Computed values

orthorhombic Hf2ZrTiN4 (Pmmm), substitutional carbon on the nitrogen site (next to 4 Hf and 2 Ti), 1 out of 16
functional: MACE-MPA-0 (machine-learned potential)
energy of substitution: 1.24 eV

In2BAs3 (P3m1), Ge substituting for B, under +3% of biaxial strain in the (0001) plane (on the ordered crystal's own axes), 1 in 4
functional: SevenNet-0 (machine-learned potential)
remark: doubtful: the cells may differ in a second way, such as a distortion that only some of them made, so their differences needn't come from the stated change
energy of substitution: -2.78 eV

trigonal WMoS2Te2 (P3m1), substitutional indium on the tungsten site, 1 out of 4
functional: rVV10
energy of substitution: 3.07 eV

A-lanthanum sesquioxide, substitutional zirconium on the lanthanum site, 1 out of 12
functional: DFT-PBEsol
energy of substitution: 1.91 eV

monoclinic ordered Sc0.8In0.2N (C2/m), substitutional carbon on the nitrogen site (next to 6 Sc), 1 out of 15
functional: DFT (LDA)
remark: doubtful: it includes the strain energy of another functional's geometry
energy of substitution: 4.71 eV

willemite-II trisilicon tetranitride, substitutional oxygen on the nitrogen site, 1 out of 16
functional: SCAN
remark: doubtful: it includes the strain energy of another functional's geometry
energy of substitution: 1.22 eV

orthorhombic PdNiGeSi (Pmn21), substitutional gallium on the germanium site, 1 out of 8
functional: DFT-r2SCAN
remark: doubtful: it includes the strain energy of another functional's geometry
energy of substitution: -0.43 eV

boron nitride (BN), substitutional sulfur on the nitrogen site in a sheet, 1 out of 16
functional: DFT-PBEsol
energy of substitution: 4.75 eV

monoclinic ordered Hg0.5Zn0.5S (Cm), substitutional selenium on the sulfur site (site 3 of 6), 1 out of 18
functional: DFT-r2SCAN
energy of substitution: 0.05 eV

tetragonal ordered Mg0.5Zn0.5Se (P-4m2), substitutional gallium on the magnesium site, 1 out of 8
functional: MACE-MPA-0 (machine-learned potential)
energy of substitution: 1.69 eV

L12 Ni3Mn (Pm-3m), substitutional gallium on the manganese site, 1 out of 8
functional: MACE-MPA-0 (machine-learned potential)
energy of substitution: -0.63 eV

trigonal TaW3Se4Te4 (P3m1), substitutional antimony on the tellurium site (site 2 of 4), 1 out of 12
functional: PET-OMat-S (machine-learned potential)
remark: doubtful: it includes the strain energy of another functional's geometry
energy of substitution: 0.83 eV

hexagonal Zr4CdAlC2 (P-6m2), substitutional tin on the aluminum site, biaxial ε∥ = -0.75% on (0001), doping level 1/4
functional: PET-OMAD-S (machine-learned potential)
energy of substitution: -0.85 eV

tetragonal CoNi3Al4 (P4/mmm), substitutional rhodium on the cobalt site, 1 out of 4
functional: PET-OMat-S (machine-learned potential)
energy of substitution: -0.80 eV

orthorhombic Ga2AlAs3 (Imm2), substitutional tellurium on the arsenic site (next to 2 Al and 2 Ga), 1 out of 15
functional: MACE-MPA-0+D3(BJ) (machine-learned potential)
energy of substitution: 0.28 eV

B6As (R-3m), Se substituting for As, 1 in 4
functional: MACE-MPA-0 (machine-learned potential)
energy of substitution: -0.15 eV